DFT results

Task: estimate the PBEsol+U, on the structure from r²SCAN+U result for CrBe₁₉O₂₀ [P-4m2].
Answer: high-frequency relative permittivity 3.43